Simulation summary

The (201) surface of V6GeSi in Pm-3 was studied in GGA-PBEsol, where its surface energy σ equals 2.68 J/m2.
Within r²SCAN, the (10-10) surface of BaPd3Sn2 in P6mm (remark: perhaps lowered by a distortion) is found to have a surface energy σ of 0.86 J/m2.
Within r²SCAN, the (100) surface of spinel ZnIn2O4 in Fd-3m (remark: may be polar) is found to have a surface energy σ of 1.53 J/m2.
The (111) surface of PrAg8Al4 in I4/mmm was studied in r²SCAN, where its surface energy σ equals 1.14 J/m2.
Within r²SCAN, Ga3Mo3Nb2(10-11) surface in No. 193 is found to have a surface energy σ of 1.70 J/m2.
Within r²SCAN, the (041) surface of Gd2Ni2In in Cmmm is found to have a surface energy σ of 1.16 J/m2.
beta-P4S5(11-1) surface was studied in r2SCAN+rVV10, where its surface energy σ equals 0.17 J/m2.
Within r²SCAN, Au2Ga2In(20-21) surface in No. 194 is found to have a surface energy σ of 0.85 J/m2.